DFT results

Task: estimate the r2SCAN+rVV10 shifted to the HSE06 gap result for Ge2S3 (space group Pnma, orthorhombic).
Answer: na(589 nm) 3.29, refractive index along the b axis at 589 nm 3.43 and refractive index nc at 589 nm 3.38
Experimentally, Ge2S3 (amorphous) has a refractive index of 2.3 (infrared). Experimentally, Ge2S3 (amorphous) has a refractive index of 2.3 (glass).